Relaxed structures from a DFT study of an O vacancy holding one H in amorphous In-Ge oxide (In:Ge = 5:1)

They can include metastable forms and reference structures, such as a clean host or a free molecule. Learned potentials proposed many of the starting structures, and made any amorphous part.

A periodic cell (Ge10HIn50O94, charge -1), relaxed in HSE06:
155
Lattice="12.7206 0 0 0 12.7206 0 0 0 12.7206" pbc="T T T"
O 3.956 5.449 0.02
In 4.819 3.349 0.093
O 8.126 6.99 0.268
O 9.566 4.531 0.386
In 6.016 6.383 0.351
O 6.633 4.368 0.594
O 4.78 11.61 0.707
Ge 9.959 12.079 0.735
O 11.688 6.877 0.836
In 6.855 12.439 0.814
Ge 9.95 2.752 0.893
O 0.688 9.619 0.87
In 0.431 11.875 0.886
O 5.799 8.372 0.978
In 11.32 8.981 1.089
O 0.431 1.216 1.197
In 7.909 9.035 1.177
O 10.338 0.94 1.421
O 8.338 2.419 1.57
In 9.684 6.203 1.61
O 11.184 11.075 1.69
O 1.295 4.117 1.809
O 8.606 11.33 1.825
In 3.019 5.416 1.882
O 4.059 3.53 1.989
Ge 7.478 3.859 2.04
O 3.15 0.654 2.059
O 11.156 3.289 2.084
O 9.498 8.186 2.334
O 5.402 6.142 2.411
O 2.776 7.346 2.611
O 3.766 9.864 2.657
In 11.854 1.448 2.804
In 1.743 9.287 2.786
O 8.449 5.047 2.899
In 4.963 8.175 2.944
In 4.296 11.841 2.862
O 6.277 12.571 2.945
O 0.862 11.427 3.019
In 2.749 2.489 3.144
In 12.476 4.599 3.128
O 12.216 8.786 3.127
O 6.387 3.263 3.288
O 7.116 9.171 3.344
O 10.872 6.173 3.527
In 7.93 11.086 3.762
In 11.563 10.896 3.901
O 0.807 2.011 3.958
O 3.084 4.747 4.029
In 5.165 4.841 3.98
O 0.592 6.194 4.239
Ge 12.023 7.388 4.207
O 11.152 0.219 4.276
In 6.968 1.548 4.368
In 8.702 8.13 4.353
O 9.772 9.998 4.584
In 1.545 12.666 4.628
In 2.614 6.729 4.746
O 8.766 2.663 4.84
O 11.53 3.76 4.754
O 4.76 7.214 4.821
O 1.697 8.616 4.808
O 3.243 11.451 4.828
O 3.229 1.424 4.866
In 9.572 4.577 4.852
O 8.048 12.628 4.981
O 8.67 6.417 5.508
O 5.558 10.488 5.624
In 9.686 0.948 5.715
O 0.126 11.124 5.655
O 11.633 8.093 5.754
In 0.05 2.527 5.903
O 5.744 1.99 5.957
O 5.781 4.843 5.952
O 8.084 9.081 6.342
Ge 3.997 10.975 6.301
In 0.687 9.257 6.446
O 1.169 0.795 6.517
O 3.082 6.191 6.734
In 5.115 6.723 6.81
In 3.381 1.479 6.923
O 11.253 1.599 6.938
In 10.158 9.575 6.92
Ge 6.642 9.871 6.88
O 10.192 11.682 6.926
Ge 5.89 3.386 6.961
O 10.086 4.778 7.133
O 2.928 9.787 7.12
O 0.389 4.038 7.304
In 12.176 12.415 7.255
O 8.33 1.196 7.364
O 4.176 12.243 7.501
O 5.542 8.718 7.581
In 8.69 6.394 7.683
O 4.371 3.191 7.836
O 7.217 3.768 8.03
Ge 11.578 4.546 8.041
O 12.029 9.769 8.001
O 6.932 11.16 7.986
In 1.717 5.711 8.134
O 10.01 7.881 8.205
O 1.304 7.954 8.165
O 6.623 6.447 8.28
In 8.774 12.198 8.446
In 9.045 2.599 8.624
O 12.395 5.963 8.676
Ge 2.685 8.976 8.711
O 2.409 1.672 8.775
In 11.902 7.911 9.145
O 10.888 3.556 9.319
O 3.754 7.711 9.264
O 12.643 12.358 9.305
In 5.369 12.033 9.394
O 9.726 10.581 9.485
O 9.835 0.875 9.581
In 5.901 8.202 9.628
O 2.663 5.017 9.811
O 2.109 10.171 9.796
In 3.396 3.064 9.875
In 6.763 4.89 9.887
O 8.715 5.779 9.94
In 1.798 0.157 10.14
H 7.555 11.924 10.084
In 11.598 10.808 10.166
O 7.758 8.702 10.307
O 5.226 10.131 10.277
O 8.099 3.213 10.471
O 3.834 0.155 10.595
In 6.56 1.681 10.6
O 5.301 3.499 10.678
In 11.396 1.098 10.795
O 5.68 6.494 10.941
O 12.328 9.069 10.863
O 0.585 1.68 11.043
O 11.028 6.551 10.959
In 9.987 4.389 11.062
In 3.318 6.568 11.118
In 8.31 10.599 11.05
In 9.115 7.497 11.178
O 1.198 7.023 11.613
In 1.567 9.372 11.706
O 10.493 2.514 11.977
O 12.482 4.522 12.003
O 11.341 11.999 12.044
O 2.975 2.507 12.062
Ge 12.426 6.245 12.055
O 3.401 8.505 12.051
O 1.838 11.75 12.098
O 8.676 12.473 12.293
O 9.68 9.271 12.42
In 4.947 9.834 12.366
O 5.79 1.372 12.628
O 6.973 10.436 12.639
In 3.575 0.423 12.671
In 0.914 2.896 12.707

A periodic cell (Ge10HIn50O94, charge +1), relaxed in r2SCAN:
155
Lattice="12.7206 0 0 0 12.7206 0 0 0 12.7206" pbc="T T T"
O 3.964 5.44 0.035
In 4.835 3.362 0.107
O 8.125 6.968 0.283
O 9.583 4.501 0.404
In 6.011 6.369 0.387
O 6.656 4.353 0.587
O 4.795 11.669 0.722
Ge 9.98 12.114 0.651
O 11.68 6.882 0.822
In 0.415 11.883 0.825
In 6.856 12.481 0.849
Ge 9.99 2.729 0.913
O 0.68 9.642 0.856
O 5.791 8.372 0.988
In 11.313 8.98 1.069
O 0.501 1.231 1.179
In 7.885 9.008 1.195
O 10.371 0.929 1.42
O 8.353 2.369 1.541
In 9.713 6.182 1.634
O 11.164 11.075 1.65
O 1.266 4.194 1.732
O 8.594 11.463 1.774
In 2.979 5.443 1.88
O 4.084 3.56 2.036
Ge 7.495 3.808 2.033
O 3.132 0.664 2.07
O 11.144 3.273 2.164
O 9.501 8.199 2.326
O 5.412 6.156 2.452
O 2.78 7.367 2.615
O 3.753 9.886 2.562
In 11.932 1.416 2.779
In 1.734 9.273 2.761
O 8.425 5.033 2.902
In 4.29 11.855 2.885
In 4.95 8.193 2.967
O 0.844 11.451 2.988
O 6.282 12.562 3.011
In 2.72 2.497 3.13
O 12.203 8.782 3.119
O 6.398 3.187 3.27
In 12.546 4.471 3.276
O 7.117 9.19 3.34
O 10.826 6.178 3.558
In 7.928 11.117 3.755
O 0.737 2.415 3.918
In 5.124 4.736 3.908
In 11.557 10.875 3.862
O 3.034 4.752 4.043
Ge 12.006 7.373 4.206
O 11.27 0.243 4.315
O 0.582 6.183 4.262
In 6.94 1.511 4.425
In 8.696 8.115 4.351
O 9.755 10.007 4.57
In 1.571 12.53 4.643
O 3.16 1.323 4.807
O 8.724 2.672 4.846
In 9.511 4.601 4.822
In 2.61 6.742 4.767
O 1.671 8.622 4.794
O 3.295 11.352 4.847
O 4.71 7.355 4.871
O 11.447 3.851 4.954
O 8.087 12.618 5.056
O 8.691 6.421 5.576
O 0.129 11.061 5.63
In 9.746 1.014 5.658
O 5.675 10.566 5.698
O 11.616 8.092 5.769
In 0.022 2.515 5.938
O 5.726 4.856 5.901
O 5.64 1.974 5.979
Ge 4.052 10.918 6.336
O 8.107 9.055 6.399
O 1.139 0.76 6.455
In 0.688 9.217 6.469
O 3.068 6.226 6.771
In 5.113 6.76 6.804
In 3.372 1.44 6.88
Ge 5.76 3.422 6.943
In 10.193 9.544 6.856
O 10.194 11.674 6.881
O 11.243 1.565 7.037
Ge 6.699 9.883 6.974
O 2.929 9.742 7.112
In 12.191 12.346 7.226
O 8.385 1.301 7.354
O 0.422 3.954 7.399
O 9.975 4.616 7.383
O 4.18 12.199 7.545
O 5.52 8.786 7.639
In 8.681 6.443 7.744
O 4.238 3.221 7.811
O 7.074 3.769 8.04
O 12.002 9.85 8.043
Ge 11.604 4.459 8.126
In 1.725 5.661 8.165
O 1.263 7.969 8.223
O 6.998 11.137 8.172
O 6.598 6.47 8.297
O 10.023 7.924 8.259
In 8.774 12.268 8.29
In 8.995 2.836 8.494
O 2.381 1.567 8.724
O 12.373 5.935 8.675
Ge 2.672 8.988 8.725
In 11.916 7.908 9.191
O 3.726 7.716 9.297
O 12.558 12.451 9.317
O 10.999 3.377 9.416
In 5.334 11.999 9.436
O 9.567 10.796 9.551
In 5.865 8.188 9.67
O 9.675 0.864 9.809
O 2.12 10.251 9.775
In 3.343 2.961 9.896
In 6.708 4.875 9.904
O 2.651 4.952 9.859
O 8.704 5.731 9.941
In 1.842 0.039 10.094
In 11.513 10.864 10.179
O 7.771 8.676 10.258
O 8.12 3.191 10.429
O 5.252 10.134 10.36
O 3.893 0.279 10.594
In 11.574 1.329 10.59
O 5.312 3.389 10.65
H 9.253 0.634 10.676
In 6.627 1.635 10.666
O 11.023 6.57 10.93
O 12.286 9.135 10.889
O 0.763 1.735 11.005
O 5.665 6.468 10.962
In 10.014 4.358 11.087
In 3.296 6.541 11.129
In 8.292 10.505 11.119
In 9.098 7.448 11.184
O 1.166 7.032 11.555
In 1.549 9.375 11.689
O 12.411 4.508 11.938
O 10.502 2.449 11.977
Ge 12.41 6.238 12.044
O 11.365 12.09 12.006
O 3.008 2.529 12.115
O 3.374 8.495 12.062
O 1.88 11.749 12.066
O 8.676 12.478 12.128
O 9.649 9.277 12.399
In 4.887 9.847 12.454
In 3.55 0.458 12.691
O 5.837 1.397 12.658
In 0.942 2.953 12.707
O 6.953 10.457 12.657

A periodic cell (Ge10HIn50O94, charge +1), relaxed in HSE06:
155
Lattice="12.7206 0 0 0 12.7206 0 0 0 12.7206" pbc="T T T"
O 3.957 5.442 0.032
In 4.822 3.348 0.107
O 8.111 6.956 0.297
O 9.595 4.517 0.397
In 5.997 6.358 0.382
O 6.635 4.347 0.595
O 4.792 11.641 0.713
Ge 9.977 12.131 0.659
O 11.662 6.899 0.8
In 0.412 11.884 0.84
In 6.847 12.461 0.843
Ge 9.993 2.752 0.916
O 0.678 9.647 0.858
O 5.777 8.355 0.992
In 11.309 8.985 1.084
O 0.508 1.23 1.19
In 7.871 8.969 1.208
O 10.387 0.95 1.4
O 8.367 2.398 1.551
In 9.719 6.184 1.636
O 11.164 11.084 1.643
O 1.253 4.225 1.713
O 8.601 11.518 1.778
In 2.976 5.431 1.881
O 4.054 3.541 2.021
Ge 7.492 3.822 2.031
O 3.159 0.651 2.074
O 11.158 3.281 2.15
O 9.493 8.185 2.336
O 5.41 6.148 2.447
O 2.779 7.357 2.613
O 3.744 9.877 2.603
In 11.937 1.434 2.775
In 1.731 9.262 2.765
O 8.432 5.035 2.892
In 4.3 11.836 2.878
In 4.921 8.171 2.957
O 0.842 11.456 3.007
O 6.276 12.555 3.001
In 2.732 2.47 3.139
O 12.212 8.783 3.115
O 6.394 3.207 3.265
In 12.553 4.482 3.266
O 7.139 9.213 3.334
O 10.854 6.177 3.535
In 7.951 11.131 3.736
O 0.743 2.444 3.905
In 5.128 4.753 3.914
In 11.568 10.895 3.865
O 3.054 4.765 4.03
Ge 12.016 7.374 4.194
O 11.27 0.258 4.296
O 0.588 6.188 4.259
In 6.952 1.527 4.405
In 8.698 8.142 4.353
O 9.774 10.023 4.553
In 1.575 12.516 4.668
O 3.127 1.338 4.835
In 9.516 4.611 4.808
In 2.612 6.739 4.767
O 1.674 8.619 4.798
O 8.724 2.691 4.852
O 11.445 3.86 4.93
O 4.713 7.339 4.865
O 3.31 11.38 4.866
O 8.109 12.646 5.007
In 9.744 1.031 5.648
O 8.712 6.438 5.556
O 0.128 11.071 5.65
O 11.623 8.103 5.745
O 5.664 10.561 5.731
O 5.663 1.98 5.95
In 0.019 2.534 5.918
O 5.712 4.851 5.905
O 8.12 9.097 6.378
Ge 4.053 10.932 6.354
O 1.128 0.777 6.457
In 0.685 9.216 6.463
O 3.067 6.223 6.77
In 5.111 6.754 6.801
In 10.204 9.544 6.844
In 3.345 1.432 6.903
Ge 5.758 3.408 6.928
O 10.205 11.664 6.908
O 11.251 1.568 6.993
Ge 6.707 9.886 6.983
O 2.945 9.755 7.134
In 12.186 12.374 7.228
O 8.425 1.289 7.366
O 0.395 3.969 7.384
O 9.969 4.631 7.38
O 5.562 8.758 7.643
O 4.185 12.214 7.554
In 8.687 6.44 7.729
O 4.242 3.189 7.792
O 7.055 3.746 8.04
O 11.999 9.817 8.034
Ge 11.589 4.467 8.129
In 1.713 5.67 8.153
O 10.02 7.916 8.226
O 1.27 7.967 8.203
O 7.006 11.14 8.171
O 6.613 6.451 8.279
In 8.784 12.258 8.303
In 8.981 2.839 8.495
O 12.371 5.94 8.668
Ge 2.668 8.978 8.729
O 2.389 1.584 8.758
In 11.901 7.904 9.175
O 3.736 7.724 9.303
O 12.558 12.442 9.318
O 10.969 3.392 9.404
In 5.335 11.998 9.454
O 9.569 10.804 9.584
In 5.883 8.179 9.669
O 9.665 0.85 9.83
O 2.66 4.975 9.835
O 2.118 10.214 9.796
In 3.352 2.996 9.886
In 6.71 4.871 9.892
O 8.697 5.723 9.955
In 1.819 0.084 10.13
In 11.523 10.853 10.161
O 7.78 8.658 10.289
O 8.102 3.184 10.415
O 5.296 10.127 10.365
O 3.87 0.226 10.609
H 9.234 0.598 10.681
In 11.539 1.273 10.665
In 6.615 1.636 10.664
O 5.308 3.391 10.651
O 11.018 6.569 10.925
O 12.285 9.13 10.862
O 0.715 1.736 11.027
O 5.672 6.462 10.954
In 9.999 4.35 11.079
In 3.291 6.551 11.131
In 9.091 7.422 11.209
In 8.316 10.475 11.153
O 1.161 7.031 11.566
In 1.537 9.359 11.693
O 12.424 4.515 11.941
O 10.479 2.466 11.978
Ge 12.401 6.241 12.038
O 11.357 12.085 12.004
O 3.003 2.515 12.096
O 3.372 8.503 12.056
O 1.855 11.769 12.079
O 8.678 12.454 12.129
O 9.647 9.246 12.425
In 4.905 9.83 12.438
In 3.551 0.436 12.693
O 5.839 1.384 12.655
In 0.946 2.957 12.712
O 6.971 10.433 12.686

A periodic cell (Ge10HIn50O94, charge +1), relaxed in r2SCAN:
155
Lattice="12.7206 0 0 0 12.7206 0 0 0 12.7206" pbc="T T T"
In 3.336 0.42 0.017
In 0.923 2.928 0.007
In 4.933 3.254 0.002
O 8.156 6.998 0.228
In 6.031 6.374 0.324
O 9.607 4.508 0.429
O 6.699 4.368 0.559
O 4.715 11.722 0.697
Ge 9.915 12.096 0.742
O 0.675 9.596 0.846
O 11.726 6.827 0.875
In 0.36 11.836 0.887
In 6.778 12.422 0.893
Ge 9.941 2.747 0.98
O 5.823 8.363 0.973
In 11.327 8.939 1.098
In 7.953 9.04 1.137
O 0.487 1.184 1.163
O 10.302 0.933 1.506
In 9.694 6.21 1.607
O 8.338 2.456 1.71
O 11.153 11.061 1.697
O 1.298 4.143 1.782
In 3.076 5.362 1.84
O 8.576 11.358 1.82
O 4.098 3.451 1.899
O 11.253 3.266 2.048
Ge 7.446 3.923 2.075
O 3.082 0.635 2.159
O 5.453 6.128 2.39
O 9.494 8.183 2.358
O 3.793 9.855 2.543
O 2.813 7.31 2.601
In 1.761 9.25 2.744
In 11.951 1.427 2.777
O 8.421 5.113 2.936
In 4.988 8.161 2.935
In 4.26 11.834 2.922
O 0.877 11.389 2.99
O 6.253 12.558 3.005
O 12.217 8.754 3.129
In 2.837 2.516 3.219
In 12.518 4.567 3.168
O 6.357 3.316 3.331
O 7.093 9.157 3.349
O 10.857 6.138 3.553
In 7.905 11.059 3.798
In 11.576 10.847 3.864
O 0.855 2.038 4.001
O 3.104 4.696 4
In 5.189 4.938 4.028
In 7.008 1.559 4.243
Ge 12.01 7.359 4.219
O 11.276 0.206 4.273
O 0.585 6.167 4.291
In 8.658 8.072 4.353
O 9.761 9.976 4.592
In 1.543 12.643 4.604
In 2.605 6.704 4.72
O 8.805 2.66 4.809
O 11.521 3.725 4.795
In 9.58 4.587 4.843
O 4.792 7.161 4.815
O 1.73 8.611 4.772
O 3.243 11.402 4.845
O 3.304 1.391 4.933
O 8.095 12.655 4.971
In 9.795 0.953 5.575
O 8.728 6.391 5.595
O 0.118 11.097 5.609
O 5.626 10.583 5.676
O 11.635 8.073 5.773
In 0.008 2.465 5.957
O 5.711 4.824 6.006
O 6.092 1.888 6.103
Ge 4.02 10.987 6.338
O 8.061 9.016 6.354
In 0.708 9.252 6.409
O 1.115 0.71 6.539
O 3.041 6.21 6.726
H 7.389 1.442 6.85
In 5.065 6.754 6.847
In 10.166 9.56 6.798
Ge 6.668 9.878 6.936
O 10.12 11.708 6.889
In 3.217 1.406 6.995
O 11.182 1.544 7.042
Ge 5.827 3.367 6.98
O 2.913 9.776 7.09
O 8.298 1.313 7.274
O 10.022 4.594 7.326
In 12.154 12.258 7.307
O 0.403 3.974 7.357
O 5.483 8.788 7.607
O 4.147 12.237 7.574
O 4.309 3.073 7.806
In 8.667 6.473 7.762
O 11.99 9.893 7.937
O 7.147 3.778 8.055
Ge 11.621 4.479 8.143
O 7.008 11.127 8.114
In 1.709 5.688 8.152
O 1.258 7.989 8.173
O 10.014 7.979 8.238
O 6.565 6.472 8.289
In 8.752 12.287 8.341
In 9.052 2.876 8.471
O 12.366 5.971 8.669
Ge 2.659 9.007 8.696
O 2.257 1.677 8.822
In 11.931 7.977 9.099
O 3.711 7.724 9.257
O 12.381 12.382 9.423
O 11.004 3.453 9.46
In 5.317 12.171 9.53
In 5.837 8.175 9.64
O 9.435 1.073 9.68
O 9.427 10.854 9.68
O 2.647 4.967 9.817
O 2.15 10.245 9.78
In 3.422 2.984 9.911
In 6.696 4.894 9.907
O 8.703 5.87 9.897
In 1.675 0.132 10.145
O 7.74 8.692 10.197
O 8.212 3.428 10.428
O 5.42 10.188 10.415
In 11.294 10.824 10.431
O 3.758 0.264 10.637
In 11.325 1.274 10.619
O 5.276 3.531 10.654
O 12.294 9.121 10.83
In 7.681 10.668 10.794
O 5.645 6.514 10.942
O 11.024 6.562 10.97
O 0.513 1.715 11.07
In 10.029 4.493 11.097
In 3.304 6.526 11.113
In 9.148 7.6 11.146
In 7.929 1.594 11.312
O 1.173 7.009 11.57
In 1.535 9.371 11.663
O 10.084 2.343 11.979
O 12.366 4.479 11.975
O 3.371 8.509 12.026
O 2.965 2.474 12.107
Ge 12.42 6.222 12.062
O 1.76 11.734 12.071
O 11.243 12.132 12.1
O 8.569 12.517 12.27
O 9.754 9.281 12.422
In 4.858 9.839 12.505
O 6.221 1.443 12.563
O 3.995 5.428 12.717
O 6.926 10.459 12.692

A periodic cell (Ge10HIn50O94, charge +1), relaxed in HSE06:
155
Lattice="12.7206 0 0 0 12.7206 0 0 0 12.7206" pbc="T T T"
In 3.34 0.39 0.019
In 0.932 2.912 0.019
In 4.921 3.246 0.007
O 3.978 5.453 0.009
O 8.143 6.998 0.233
In 6.019 6.378 0.328
O 9.617 4.513 0.432
O 6.677 4.374 0.569
O 4.715 11.681 0.691
O 0.671 9.592 0.846
Ge 9.908 12.118 0.758
O 11.716 6.835 0.87
In 0.363 11.834 0.916
In 6.766 12.405 0.872
Ge 9.94 2.754 0.986
O 5.823 8.371 0.971
In 11.327 8.938 1.117
In 7.96 9.04 1.124
O 0.482 1.179 1.18
O 10.303 0.947 1.516
In 9.692 6.215 1.601
O 8.338 2.475 1.704
O 11.16 11.072 1.695
O 1.297 4.123 1.808
In 3.062 5.35 1.845
O 8.585 11.333 1.806
O 4.077 3.446 1.891
O 11.242 3.267 2.064
Ge 7.446 3.934 2.07
O 3.119 0.631 2.155
O 5.487 6.139 2.399
O 9.482 8.173 2.361
O 2.825 7.302 2.598
O 3.795 9.849 2.604
In 1.771 9.243 2.743
In 11.95 1.437 2.783
O 8.434 5.11 2.926
In 4.988 8.154 2.93
In 4.274 11.824 2.922
O 0.892 11.387 3.003
O 6.261 12.555 2.98
O 12.227 8.758 3.125
In 2.839 2.506 3.224
In 12.511 4.577 3.163
O 6.363 3.326 3.325
O 7.108 9.172 3.347
O 10.876 6.141 3.538
In 7.932 11.063 3.777
In 11.593 10.86 3.86
O 0.851 2.01 4.014
O 3.123 4.705 3.99
In 5.195 4.944 4.022
In 7.033 1.572 4.225
Ge 12.021 7.361 4.204
O 11.261 0.204 4.252
O 0.599 6.178 4.258
In 8.654 8.079 4.346
O 9.784 9.978 4.576
In 1.548 12.65 4.629
In 2.613 6.702 4.714
O 8.829 2.665 4.796
O 11.54 3.749 4.802
In 9.591 4.59 4.829
O 4.792 7.151 4.81
O 1.745 8.609 4.766
O 3.269 11.452 4.87
O 8.118 12.668 4.923
O 3.276 1.433 4.962
In 9.801 0.953 5.566
O 8.75 6.395 5.583
O 0.125 11.118 5.608
O 11.658 8.079 5.749
O 5.625 10.591 5.714
In 0.008 2.472 5.963
O 5.701 4.806 5.999
O 6.135 1.896 6.082
O 8.07 9.031 6.316
In 0.721 9.267 6.382
Ge 4.031 11.018 6.362
O 1.112 0.718 6.562
O 3.039 6.204 6.721
H 7.42 1.451 6.84
In 5.066 6.732 6.833
In 10.173 9.564 6.762
Ge 6.678 9.86 6.935
O 10.12 11.699 6.908
In 3.201 1.404 7.02
O 11.197 1.522 7.011
Ge 5.83 3.352 6.97
O 2.93 9.808 7.113
O 8.32 1.317 7.271
O 10.012 4.599 7.34
In 12.15 12.258 7.317
O 0.376 3.983 7.369
O 5.516 8.745 7.593
O 4.167 12.267 7.588
O 4.322 3.049 7.799
In 8.672 6.471 7.759
O 11.998 9.885 7.884
O 7.129 3.754 8.068
In 1.697 5.705 8.139
O 1.268 7.996 8.139
O 7.054 11.079 8.118
Ge 11.605 4.497 8.156
O 10.018 7.981 8.194
O 6.569 6.443 8.271
In 8.753 12.29 8.344
In 9.034 2.882 8.489
O 12.359 5.993 8.658
Ge 2.657 9.005 8.696
O 2.275 1.691 8.859
In 11.935 8.008 9.038
O 3.71 7.731 9.259
O 12.366 12.368 9.438
O 10.981 3.476 9.464
In 5.845 8.145 9.621
In 5.335 12.213 9.581
O 9.425 1.083 9.682
O 9.414 10.896 9.726
O 2.644 5.001 9.8
O 2.122 10.203 9.797
In 3.414 3.031 9.905
In 6.689 4.89 9.904
O 8.69 5.859 9.892
In 1.647 0.169 10.181
O 7.751 8.655 10.181
O 8.188 3.414 10.441
O 5.425 10.155 10.393
In 11.272 10.825 10.469
O 3.719 0.19 10.659
In 11.293 1.253 10.652
O 5.249 3.559 10.667
In 7.633 10.631 10.732
O 12.272 9.116 10.781
O 5.644 6.511 10.943
O 10.996 6.508 10.995
O 0.47 1.717 11.086
In 9.999 4.484 11.102
In 3.293 6.542 11.121
In 9.144 7.577 11.161
In 7.898 1.579 11.307
O 1.153 7.016 11.573
In 1.509 9.349 11.662
O 10.082 2.359 11.988
O 12.414 4.478 12.01
O 3.357 8.518 12.028
O 2.961 2.451 12.1
Ge 12.409 6.214 12.066
O 1.725 11.749 12.089
O 11.211 12.137 12.11
O 8.556 12.569 12.322
O 9.773 9.237 12.436
In 4.875 9.821 12.469
O 6.197 1.438 12.562
O 6.95 10.45 12.655

A periodic cell (Ge10HIn50O94, charge +1), relaxed in r2SCAN:
155
Lattice="12.7206 0 0 0 12.7206 0 0 0 12.7206" pbc="T T T"
O 8.217 7.07 0.224
In 6.085 6.364 0.343
O 9.683 4.569 0.42
O 6.7 4.351 0.527
O 4.763 11.688 0.639
O 0.727 9.653 0.826
Ge 9.915 12.167 0.843
O 11.744 6.886 0.855
In 0.416 11.878 0.91
In 6.786 12.403 0.904
Ge 10.016 2.822 1.016
O 5.905 8.353 1.015
In 11.375 8.982 1.128
In 7.996 9.093 1.147
O 0.555 1.228 1.203
O 8.339 2.474 1.514
O 10.329 0.987 1.614
O 1.25 4.297 1.643
In 9.745 6.235 1.631
O 11.199 11.115 1.742
In 3.066 5.371 1.826
O 8.603 11.287 1.846
O 4.053 3.435 1.866
Ge 7.448 3.894 2.049
O 3.141 0.596 2.063
O 11.281 3.307 2.118
O 9.551 8.252 2.301
O 5.493 6.093 2.39
O 3.841 9.829 2.456
O 2.869 7.311 2.591
In 1.799 9.223 2.714
In 12.016 1.445 2.814
O 8.423 5.093 2.897
In 4.27 11.807 2.927
In 5.025 8.124 2.961
O 0.931 11.399 3.005
O 6.263 12.496 3.012
In 2.798 2.45 3.135
O 12.261 8.773 3.118
O 6.36 3.232 3.265
In 12.626 4.466 3.285
O 7.13 9.126 3.367
O 10.806 6.212 3.58
O 0.797 2.517 3.917
In 11.595 10.904 3.886
In 7.874 11.037 3.85
O 3.117 4.68 3.975
In 5.202 4.853 4.001
Ge 12.034 7.361 4.188
O 0.603 6.162 4.26
O 11.395 0.296 4.375
In 6.988 1.547 4.402
In 8.747 8.104 4.355
O 9.819 9.992 4.562
In 2.635 6.678 4.72
O 1.715 8.562 4.718
In 1.614 12.423 4.732
O 3.101 1.272 4.815
O 8.771 2.698 4.761
O 4.802 7.117 4.811
O 11.438 3.822 4.915
In 9.525 4.635 4.86
O 3.367 11.253 4.856
O 8.187 12.668 4.912
In 9.79 1.043 5.64
O 8.69 6.45 5.614
O 0.148 11.068 5.624
O 11.652 8.051 5.751
O 5.767 10.697 5.793
O 5.645 1.92 5.915
In 12.674 2.452 5.925
O 5.82 4.768 5.968
O 8.159 9.184 6.344
In 0.722 9.193 6.376
Ge 4.088 10.925 6.434
O 1.071 0.731 6.506
O 3.063 6.179 6.732
In 5.139 6.632 6.815
In 10.233 9.57 6.795
In 3.136 1.534 6.901
O 10.175 11.686 6.899
Ge 5.776 3.293 6.96
O 2.873 9.605 6.961
Ge 6.754 9.919 7.048
O 11.224 1.531 7.112
O 8.354 1.334 7.223
O 9.946 4.603 7.336
O 0.38 3.936 7.35
In 12.166 12.24 7.37
O 5.733 8.588 7.537
O 3.77 12.353 7.455
O 4.192 3.189 7.746
In 8.726 6.481 7.799
O 12.078 9.851 7.885
H 4.739 10.379 7.984
O 7.006 3.595 8.149
Ge 11.569 4.44 8.101
In 1.677 5.6 8.111
O 1.276 7.885 8.205
O 6.62 6.316 8.308
O 10.045 8.011 8.252
O 7.079 11.088 8.342
In 8.78 12.371 8.284
In 8.963 2.816 8.491
O 12.321 5.938 8.611
Ge 2.725 8.838 8.569
O 2.183 1.774 8.803
In 11.965 7.967 9.099
O 3.808 7.62 9.194
O 10.951 3.41 9.42
In 4.284 11.451 9.401
O 12.301 12.347 9.511
In 5.895 8.037 9.595
O 2.479 10.172 9.678
O 9.404 10.98 9.731
O 9.236 1.072 9.835
O 2.604 4.981 9.829
In 3.429 3.03 9.851
In 6.719 4.852 9.928
O 8.793 5.866 9.922
O 7.804 8.583 10.077
In 1.517 0.37 10.199
O 8.235 3.488 10.502
O 5.474 10.086 10.472
O 3.697 0.261 10.555
In 11.192 1.213 10.606
In 7.611 10.538 10.605
O 5.252 3.533 10.655
O 12.486 9.232 10.703
In 11.141 10.726 10.713
O 11.133 6.702 10.918
O 5.689 6.481 10.975
O 0.342 1.819 11.101
In 10.132 4.518 11.077
In 3.316 6.516 11.109
In 9.211 7.592 11.143
In 7.992 1.801 11.606
O 1.236 7.053 11.61
In 1.616 9.44 11.634
O 12.343 4.55 11.899
O 2.926 2.436 12.042
O 10.169 2.396 12.029
O 3.422 8.522 11.988
O 1.74 11.774 12.002
Ge 12.463 6.288 12.061
O 11.214 12.205 12.189
O 9.966 9.355 12.262
O 8.561 12.667 12.427
O 6.139 1.419 12.55
In 4.925 9.779 12.582
O 7.03 10.453 12.587
In 3.414 0.41 12.676
In 0.9 2.994 12.713
In 4.887 3.272 12.701
O 4.018 5.438 12.717
